{"formula": "Rb2HgZnF6", "sg": "Fm-3m", "xc": "PBE0", "theoretical energy gap [eV]": 4.5}
{"formula": "rubidium vanadium oxide (Rb6V11O28)", "sg": "P1, no. 1", "xc": "r²SCAN", "remark": "the magnetic order is undecided", "largest atomic magnetic moment [μB]": 1.40, "magnetic polarization J [T]": 0.08}
{"formula": "CdZnS2", "sg": "I-42d", "xc": "r²SCAN+rVV10", "magnetic moment [μB/atom]": 0.0}
{"formula": "BiI3-type AsI3", "xc": "HSE06", "theoretical energy gap [eV]": 2.9, "experiment": "band gap 2.08 eV (293 K, indirect, optical absorption)"}
{"formula": "titanium vanadium oxide (TiV2O7)", "sg": "P2_1/m, no. 11", "xc": "r²SCAN+rVV10", "rigidity modulus [GPa]": 24, "Young's modulus of elasticity [GPa]": 60}
{"formula": "copper hafnium telluride (Cu2HfTe3)", "sg": "C2/m, no. 12", "xc": "r²SCAN", "formation energy per atom [eV/atom]": -0.6}
{"formula": "thallium bismuth oxide (TlBiO2)", "sg": "C2/c, no. 15", "xc": "r²SCAN", "formation energy per atom [eV/atom]": -1.1}
{"formula": "CdNiF5", "sg": "C2/c", "case": "transition: Néel", "xc": "r²SCAN+U fit to orders", "Néel temperature in the mean-field approximation from a fit to the energies of magnetic configurations [K]": 37, "θCW (fit to energies of magnetic configurations) [K]": -22, "magnon bandwidth W from a fit to the energies of magnetic configurations [meV]": 24, "spin-wave velocity (total-energy mapping) [km s⁻¹]": 11.8}